Simulation summary

Crystal	Symmetry	Theory	Remark	Formation energy [eV/atom]
MgZr2	C2/m	hybrid DFT (HSE06)	doubtful: it includes the strain energy of another functional's geometry	0.0
Cd4ZnSeTe4	Cm	hybrid DFT (HSE06)	-	-0.6
TiAg4Al	Cmmm	DFT (PBEsol)	-	-0.1
TiMnS4	P2/m	hybrid DFT (HSE06)	doubtful: it includes the strain energy of another functional's geometry	-1.0
Ir2Ni3	R-3m	PET-OMat-S (machine-learned potential)	-	0.0
InGa4As3Sb2	R3m	PET-OMAD-S (machine-learned potential)	-	-0.2
Sc2Pd2Ge	C2/c	SG4	doubtful: it includes the strain energy of another functional's geometry	-0.9
FePtMn3Ni3	Pm	DFT (r2SCAN)	doubtful: it includes the strain energy of another functional's geometry	-0.1